Computed values

Q: What does GGA-PBEsol give for PbCdSn2S4 (space group C2/m) (-0.75% biaxial strain in the (100) plane) (remark: doubtful: the gap is so narrow that the bands may be inverted)?
A: The conduction-band effective mass is 0.24 m₀.

Q: What does optB88-vdW give for SbTeI (space group P2_1/c)?
A: The conduction-band effective mass is 0.19 m₀.

Task: estimate the GGA-PBE result for LaLuO3 (space group P3m1) (remark: doubtful).
Answer: conduction-band effective mass 1.22 m₀

Q: What does GGA-PBEsol give for YAlO3 (space group R-3c)?
A: The conduction-band effective mass is 1.00 m₀.

Task: estimate the DFT-LDA result for PbTi2SnO6 (space group P4/mmm) (remark: doubtful).
Answer: conduction-band effective mass 0.64 m₀

Task: estimate the GGA-PBE result for HfTi3O8 (space group C2/m) (+3% uniaxial strain along [010]) (remark: doubtful).
Answer: conduction-band effective mass 0.92 m₀

Q: What does r²SCAN give for ScAlN2 (space group P3m1) (remark: doubtful)?
A: The conduction-band effective mass is 0.81 m₀.

Q: What does GGA-PBE give for GaAl3B2N6 (space group P3m1)?
A: The conduction-band effective mass is 0.44 m₀.

Task: estimate the PBEsol+D3(BJ) result for H2SeO3 (space group P1) (at 6 GPa).
Answer: conduction-band effective mass 0.79 m₀

Task: estimate the GGA-PBE result for Ti3SiO8 (space group Cmmm) (+3.6% shear strain between [010] and [100]) (remark: doubtful).
Answer: conduction-band effective mass 1.13 m₀

Q: What does DFT-LDA give for Sr2TiMnO6 (space group Fm-3m) (-2.4% biaxial strain in the (001) plane) (remark: doubtful)?
A: The conduction-band effective mass is 0.54 m₀.

Q: What does GGA-PBE give for CSi3O8 (space group C2/m) (remark: doubtful)?
A: The conduction-band effective mass is 0.69 m₀.

Task: estimate the PBE+D3(BJ) result for W4S5Te3 (space group Pm) (remark: doubtful: the gap is so narrow that the bands may be inverted).
Answer: conduction-band effective mass 0.42 m₀

Task: estimate the GGA-PBE result for MgHfO3 (space group Cmce).
Answer: conduction-band effective mass 0.55 m₀

Task: estimate the PBEsol+D3(BJ) result for Ga4Se3S (space group Pm).
Answer: conduction-band effective mass 0.12 m₀

Task: estimate the PBE+D3(BJ) result for SiMoN2F4 (space group Amm2) (remark: doubtful).
Answer: conduction-band effective mass 2.19 m₀